{"formula": "rutile-type MgH2", "case": "at a temperature of 300 K", "xc": "r2SCAN", "lattice contribution to the thermal conductivity [W m-1 K-1]": 38, "monoisotopic lattice thermal conductivity [W m-1 K-1]": 44, "κL at 100 nm grain size [W m-1 K-1]": 24, "thermal diffusivity of the lattice [mm²/s]": 20, "volumetric heat capacity at constant volume [MJ/(m³ K)]": 1.90, "heat-capacity-weighted anharmonic linewidth (% of frequency)": 0.92}